First-principles data

Task: estimate the GGA-PBE result for tetragonal germanium oxide (under biaxial strain of -3.6% in the (001) plane).
Answer: ΔE vs. the undeformed cell 26.08 meV atom⁻¹ and direction-averaged in-plane stress σ_ip (positive for tension) -12.46 GPa

Task: estimate the r²SCAN result for rock-salt BaTe (space group Fm-3m) (-1% biaxial strain in the (001) plane).
Answer: directional harmonic mean hole mass ⟨1/m_h*⟩⁻¹ 0.424 m₀, ΔE vs. the undeformed cell 2.414 meV atom⁻¹ and direction-averaged in-plane stress σ_ip (positive for tension) -0.853 GPa